Q: What does r2SCAN give for the (10-10) surface of CrIr5 (space group P-62m) (4.1 Å film) (remark: doubtful: it includes the strain energy of another functional's geometry)?
A: The surface energy is 3.0 J/m².

Q: What does r2SCAN give for an InAl4Sb5(100) slab (space group I-4m2) (film 4.4 angstroms in thickness)?
A: The surface energy is 0.5 J/m².

Q: What does rSCAN give for a Mg2Si3O8(110) slab (space group C2/m) (film 14.2 angstroms in thickness) (remark: doubtful: it includes the strain energy of another functional's geometry)?
A: The surface energy is 1.5 J/m².

Q: What does HSE06 give for the (001) surface of BaAgI3 (space group C2/m) (5.1 Å film)?
A: The surface energy is 0.1 J/m².

Task: estimate the SevenNet-l3i5 (machine-learned potential) result for a NiAgCu4(10-10) slab (space group P-3m1) (film 4.5 angstroms in thickness).
Answer: surface energy 1.3 J/m²

Q: What does optPBE-vdW give for a ScAg8Zn2(110) slab (space group C2/m) (film 7.9 angstroms in thickness) (remark: doubtful: it includes the strain energy of another functional's geometry)?
A: The surface energy is 1.1 J/m².

Q: What does PBEsol give for an AuCuF6(11-20) slab (space group R-3) (film 10.6 angstroms in thickness)?
A: The surface energy is 0.5 J/m².

Q: What does GAM give for the (010) surface of Cs2Pb2STe2 (space group C2/m) (13.1 Å film) (remark: doubtful: it includes the strain energy of another functional's geometry)?
A: The surface energy is 0.2 J/m².